{"compound": "TiAu", "system": "(100) slab, about 14 Å thick", "method": "SOGGA", "computed band gap Eg [eV]": 0.0}
{"compound": "AgCd2AlSe4", "space_group": "I-42m", "system": "(100) face, 15.0 Å film", "method": "HISS", "computed band gap Eg [eV]": 2.1}
{"compound": "Ba4Rh2Ag", "space_group": "I-42d", "system": "In replacing Ag (In_Ag), 1 in 4", "method": "r²SCAN+SOC", "N(E) within ~0.4 eV of EF [states/eV per atom]": 0.487}
{"compound": "Sr2CuO2Cl2", "space_group": "I4/mmm", "system": "S substituting for Cl, 1 in 10", "method": "r2SCAN", "substitution energy [eV]": 2.4}
{"compound": "CaZnAsCl", "space_group": "R-3m", "system": "sheet, 1 layer", "method": "LDA", "ionization energy [eV]": 5.0}
{"compound": "LiH3N3C3O3Cl", "space_group": "R3m", "system": "neutral H monovacancy (V_H), 28-atom cell, from the pure elements", "method": "LDA", "remark": "doubtful: it includes the strain energy of another functional's geometry", "E_form [eV]": 3.3}
{"compound": "Ca2RhNiGe2", "space_group": "P-4m2", "system": "neutral Ni monovacancy (V_Ni), 24-atom cell, from the pure elements", "method": "MACE-MPA-0 (machine-learned potential)", "E_form [eV]": 1.1}
{"compound": "Ba2Zn", "space_group": "I4/mmm", "system": "(110) face, 5.7 Å film", "method": "r2SCAN", "mean nearest-neighbour (NN) spacing [Å]": 3.302, "film thickness (nucleus to nucleus) [Å]": 3.064, "minimum atomic pair distance r_min [Å]": 3.302}